Calculated properties

PBEsol predicts that monoclinic K4SnPbSe2Te2 (Pm) has a mean atomic volume of 39.2 A^3/atom.

SCAN+rVV10 predicts that 4H-tin disulfide (P63mc) has a mean atomic volume of 23.2 A^3/atom.

r²SCAN predicts that rhombohedral BiGaO3 (R3c) has a mean atomic volume of 12.2 A^3/atom.

Stillinger-Weber (force field) gives Cd2HgZnS4 (R3m) (+2% uniaxial strain along [1-100]) a mean atomic volume of 23.7 A^3/atom.

vdW-DF gives zinc-blende MgSe (F-43m) (-1.5% biaxial strain in the (001) plane) a mean atomic volume of 27.8 A^3/atom.

r²SCAN gives tetragonal NiCu2Pt (P4/mmm) a mean atomic volume of 12.3 A^3/atom.

PBEsol predicts that tetragonal ZnSc2Hf (P4/mmm) has a mean atomic volume of 20.1 A^3/atom.

HSE06+D3(BJ) gives monoclinic Sn4Se5S (P2/m) a mean atomic volume of 24.1 A^3/atom.

LDA gives tetragonal SiGe9 (I-4m2) (+0.8% uniaxial strain along [110]) a mean atomic volume of 21.7 A^3/atom.

r2SCAN+D3(BJ)-ATM gives trigonal In4N2PSb (P3m1) a mean atomic volume of 21.8 A^3/atom.

MACE-MPA-0 (machine-learned potential) gives cubic LiScAgAl (F-43m) a mean atomic volume of 17.2 A^3/atom.

LDA gives tetragonal Ba2TlSbO6 (I4/m) (at 12 GPa) a mean atomic volume of 13.4 A^3/atom.

r²SCAN predicts that tetragonal CsSn2F5 (I4/mmm) has a mean atomic volume of 18.8 A^3/atom.

HSE06 predicts that hexagonal BaAg2Sn3 (P6/mmm) has a mean atomic volume of 27.1 A^3/atom.

r²SCAN gives Ta2Nb2NiPd (P4mm) a mean atomic volume of 16.2 A^3/atom.

PET-OMat-S (machine-learned potential) predicts that GaB2NAs2 (P3m1) has a mean atomic volume of 13.4 A^3/atom.